Calculated properties

α-cristobalite SiO2(101) with 4.9 single silanols per nm², C atom (in CH3Cl3W; bonded to 3 H and W) of the adsorbed product of the step O-WCl4* + AlMe3 → O-WMeCl3* + AlMe2Cl (earlier: WCl5 binds at O-H and loses Cl as HCl), coverage 0.61 per nm² by HSE06 ΔSCF on r2SCAN+rVV10 geometries (remark: its lab check passed, but had no case like this; the product may have lower forms) → core-level C 1s binding energy (from the vacuum level of the adsorbate-free surface, calibrated to one measured line) 289.62 eV
amorphous InGaZnO₄ (a-InGaZnO₄), Ga atom (bonded to 4 O; 2.47 Å from the defect) at an O vacancy holding two H (charge 0; as one H on metal and a hydroxyl; the missing O was bonded to 3 In; nearest metals In at 2.0 Å, In at 2.2 Å, In at 2.3 Å, Zn at 3.0 Å and In at 3.2 Å) by LAK on r2SCAN geometries (remark: such values missed their lab check; a learned potential made the glass; includes a lasting rearrangement of the glass) → quadrupole coupling C_Q of ⁷¹Ga 19.0 MHz
Al3 In1 P4 (space group No. 215), C incorporated on the In sublattice, ordered alloy, at the chemical-potential limit that minimizes the defect formation energy, μ_C = 0 eV and μ_In = -0.76 eV referenced to the elements by r2SCAN with HSE06 band edges (remark: not checked against measurements) → formation energy with Fermi level at valence band top (charge +1) 2.44 eV, formation energy with Fermi level at valence band top (charge 0) 4.04 eV, formation energy with Fermi level at valence band top (charge -1) 5.84 eV, formation energy with Fermi level in mid gap 3.65 eV
amorphous phase of In-Ga-Zn-O with 3:1:1 cation stoichiometry, O atom (bonded to 3 In and 1 Ga; 3.98 Å from the defect) at interstitial H (charge -1; as H on metal; nearest metals In at 1.9 Å, In at 2.2 Å, Ga at 2.8 Å, Zn at 2.9 Å and In at 2.9 Å) by r2SCAN (remark: such values missed their lab check; a learned potential made the glass; usually not the lowest form at this charge) → quadrupole coupling C_Q of ¹⁷O -1.45 MHz, field-gradient asymmetry η 0.34
HBr-adsorbed Cu₂O(111) (surface density 0.8 HBr nm⁻², no preadsorbed species), 1.24 nm² surface cell by HSE06//r2SCAN+rVV10 (remark: a rebuilt layer, which a real surface needn't reach) → shift of the vacuum level from the unmodified surface (against the potential deep in the slab) -0.04 eV
hydroxylated α-Al₂O₃(0001) (15.3 bridging OH/nm²), band of the bend of OH bonded to two Al (the highest in wavenumber of 3 such; one mode per cell) at the reacting site after the step O-SiMe3* + Al2Me6 → O-Al2Me5* + SiMe4 (earlier: SiMe3(NMe2) binds at O-H and loses NMe2 as HNMe2), cell area 1.4 nm² by rev-vdW-DF2 (remark: such values missed their lab check in r2SCAN+rVV10; the product may have lower forms) → harmonic wavenumber 1013 cm-1
O vacancy near the interfaces of HfO₂ over SiO₂ on Si(001), 0.1 Å from the second SiO₂/HfO₂ interface, numbered 3, into amorphous HfO₂, 2 Hf + 1 Si bonded by HISS (remark: one site in one model; a lower structure may be missing; the same calculation in HSE06 missed its lab check) → effective correlation energy U (charge +1) -2.14 eV
h-BN (space group P63/mmc), Al on B's site next to Al on B's site, at the measured lattice, charge +1, spin 1/2, about C2 symmetry, nucleus: N with 1 B at 1.41 Å and 2 Al at 1.80 Å, with the most spin by HSE06 → net p spin on the atom (in its PAW sphere) 0.475 electrons
(111) facet of In₂O₃ in the bixbyite structure, hydroxylated to 3.4 bridging OH per nm², W atom (in F5W; bonded to 5 F, and to O of the surface) of the adsorbed product of the step O-H* + WF6 → O-WF5* + HF, coverage 0.56 × 10¹⁴ cm⁻² by r2SCAN on r2SCAN+rVV10 geometries (remark: the product may have lower forms; less sure, as electrons probably drifted into a level that the hole pulls down) → Bader charge of W (with the core hole, counting its charge) 3.07 e, adsorbate's gain of Bader electrons with the core hole (which overstates the charge transfer) 0.80
GaN(10-10), with one OH on each top Ga and one H on each top N, after adsorbing 8.1 HF per nm², removal of one surface atom as GaF3(g), 0.99 nm² cell by HSE06//r2SCAN+rVV10 (remark: not checked against measurements; a rebuilt layer, which a real surface needn't reach; an upper bound) → removal energy (at the easiest site found, with any ligands taken from the surface) 3.64 eV
Ru1 Si1 (space group No. 221), under uniaxial compression along [100], all other stress components relaxed by r2SCAN (remark: past the first instability in r2SCAN) → distance between the Ru-Ru neighbours that the load stretches most (at 12% compressive strain) 3.008 Å, distance between the Ru-Ru neighbours that the load stretches most (at 14% compressive strain) 3.034 Å, distance between the Ru-Ru neighbours that the load stretches most (at 16% compressive strain) 3.086 Å, distance between the Ru-Ru neighbours that the load stretches most (at 17% compressive strain) 3.119 Å, distance between the Ru-Ru neighbours that the load stretches most (at 18% compressive strain) 3.159 Å
substitutional Cl at the O site in a-InGaZnO with In:Ga:Zn = 10:1:1, charge +1, as a chloride ion, with Cl bonded to Ga at 2.27 Å, Zn at 2.45 Å by r2SCAN (remark: a learned potential made the glass) → highest harmonic wavenumber of the defect's atoms, with the host held 292 cm-1, Bader charge of that Cl -0.64 e
the reaction Ni(CO)4* → Ni(CO)3* + CO* on Si-terminated NiSi2(111) precovered with 5.2 H per nm², 1.15 nm² cell by harmonic transition-state theory on rev-vdW-DF2 (remark: this method missed its lab check on clean surfaces' barriers; an adsorbed state may be short-lived; may be too fast, as any rise to the separated fragments isn't counted) → log10 of the forward rate constant in s⁻¹ (200 °C) 8.0, log10 of the forward rate constant in s⁻¹ (300 °C) 8.7, log10 of the forward rate constant in s⁻¹ (400 °C) 9.1
initially bare VN(100), after replacing 3.0 N per nm² by 3 Cl each, 0.67 nm² cell by r2SCAN+rVV10 (remark: a rebuilt layer, which a real surface needn't reach; from a provisional projection; its electronic state is in doubt) → mean Cl-V ICOHP (added Cl bonded to 2 V) -2.68 eV, mean Cl-V bond order ICOBI (added Cl bonded to 2 V) 0.45
amorphous In-Ga-Zn oxide (In:Ga:Zn = 1:3:6), O atom (bonded to 1 In, 1 Ga and 2 Zn; 3.78 Å from the defect) at an O vacancy (charge +2; the missing O was bonded to 4 Zn; nearest metals Zn at 2.1 Å, Zn at 2.6 Å, Zn at 2.8 Å, Zn at 2.9 Å and Ga at 3.5 Å) by HSE06 on r2SCAN geometries (remark: such values missed their lab check; a learned potential made the glass) → quadrupole coupling C_Q of ¹⁷O -2.97 MHz
Al3 Ni2 (space group No. 164), vacancy-assisted Pd migration, Ni-site substitutional–vacancy pair, vacancy also on the Ni site by RPBE on r2SCAN geometries (remark: the same calculation in r2SCAN missed its lab check; the whole cell distorts, so it may depend on the cell's size) → activation energy of diffusion at a fixed vacancy concentration 2.25 eV
monoclinic HfO2 (space group P21/c), C on O's site next to La on Hf's site, on the O site with 3 Hf neighbours at a mean 2.08 Å, net spin 0 μB at charge +3 and 1 μB at charge +2 by HSE06 + one-dimensional multiphonon theory (remark: it has rearranged away from the named sites; from an extrapolated curve; other routes probably dominate; depends on where the coupling is taken; such values missed their lab check badly, and real capture can be far faster) → direct multiphonon capture cross-section at 300 K (electron capture at charge +3) 1.2e-21 cm², direct multiphonon capture cross-section at 150 K (electron capture at charge +3) 5.7e-22 cm², direct multiphonon capture cross-section at 450 K (electron capture at charge +3) 4.1e-21 cm², direct multiphonon capture coefficient at 300 K (electron capture at charge +3) 1.1e-14 cm³/s, activation energy of the capture cross-section near 300 K (electron capture at charge +3) 0.06 eV
c-Si, S substitutional neighboring a S substitutional, charge +1, spin 1/2, about D3d symmetry, nucleus: Si with 1 S at 2.30 Å and 3 Si at 2.33 to 2.36 Å, with the most spin, mean of 6 alike by HSE06 (remark: probably depends on the cell's size; sensitive to the k-mesh) → net spin on the atom (in its Voronoi cell) 0.050 electrons, net s spin on the atom (in its PAW sphere) 0.002 electrons, net p spin on the atom (in its PAW sphere) 0.015 electrons, net d spin on the atom (in its PAW sphere) 0.001 electrons
diffusion of Mn along the (11-24)[1-100] symmetric tilt GB in hcp Ru by RPBE (remark: the same calculation in r2SCAN missed its lab check) → migration barrier of the pair of substitutional Mn and a vacancy on Ru sites (along [1-100]) 1.65 eV, migration barrier of the pair of substitutional Mn and a vacancy on Ru sites (along [22-4-3]) 1.58 eV, migration barrier of the Mn interstitial or interstitialcy (along [1-100]) 2.15 eV, migration barrier of the Mn interstitial or interstitialcy (along [22-4-3]) 1.76 eV
amorphous In-Zn oxide (In:Zn = 1:1), In atom (bonded to 6 O at 2.13 to 2.29 Å), defect-free, quenched sample 5 by r2SCAN (remark: such values missed their lab check, which had only other elements; a learned potential made the glass; the sign means little, as η is near 1) → quadrupole coupling C_Q of ¹¹⁵In 172 MHz, field-gradient asymmetry η 0.96
gaseous MgH(NiPr2), name: (diisopropylamido)hydridomagnesium by ωB97M-V//ωB97X-D3(BJ) → N 2p share of the orbital emptied by vertical ionization 77 %, H 1s share of the orbital emptied by vertical ionization 10 %, C 2p share of the orbital emptied by vertical ionization 8 %, root-mean-square radius of the orbital emptied by vertical ionization 1.5 Å
diamond-cubic Ge (space group Fd-3m), S on Ge's site next to interstitial O, at the measured lattice, charge +2, Cs symmetry, local vibrational mode: the 2nd highest of 3 by r2SCAN → isotope shift of the harmonic wavenumber (¹⁸O in place of ¹⁶O at the defect's O) -15.1 cm-1
reaction Mo(PhEt)2* → Mo(PhEt)* + PhEt* on Mo(110) precovered with 9.1 O per nm², 1.75 nm² cell, PhEt: ethylbenzene by optB88-vdW//rev-vdW-DF2 (remark: the same calculation in rev-vdW-DF2 missed its lab check on clean surfaces' barriers; includes a transfer of charge that depends on the cell, and is probably overstated; the path may rise further; only an estimate, as no saddle converged) → activation barrier from the adsorbed reactant 1.27 eV
non-crystalline Hf₂Si₂O₅N₂, reaction Hf-O + NH3 → Hf-NH2 + H-O of one molecule with one Hf-O bond, for one 2.02 Å Hf–O bond chosen for its low-energy transition state, attacked Hf coordinated by 6 O, leaving O by 2 Hf, Hf–O–Hf angle 104° by r2SCAN on r2SCAN+rVV10 geometries (remark: barely checked against measurements; a learned potential made the glass; other bonds change too; probably about 0.2 eV too low, to judge by coupled cluster on molecules; the search is unsure in glasses with a metal; includes a lasting rearrangement of the glass) → transition-state energy (relative to the free gas and the empty glass) 0.13 eV